## tungsten disulfide, W knock-on, 2H polytype, bonded to 6 S, 150-atom cell at 0 K, at r2SCAN+rVV10's lattice, kicked along [0.69 0.31 -1 -0.51], 31° from pointing at a bonded neighbour, on a line that passes 1.2 Å from the S atom 2.1 Å ahead, one trajectory after a recoil of 17.2 eV
HSE06 on r2SCAN geometries results
remark: not checked against measurements
excess potential energy ΔE_pot over the pristine lattice at the trajectory's highest-energy snapshot: 15.06 eV